[r2SCAN meta-GGA] Sr2MnTiO6 (space group P4/mmm, tetragonal): calculated band gap = 1.39 eV
[r2SCAN meta-GGA] Zr4Mn3Fe3Ni2 (space group R-3m, rhombohedral): mean energy of a set of vacancies = 2.26 eV